DFT results

## NaI·2H2O (P-1)
r²SCAN+rVV10 results
mean Bader charge (Na): 0.88 e
mean Bader charge (O): -1.25 e
mean Bader charge (H): 0.59 e
mean Bader charge (I): -0.74 e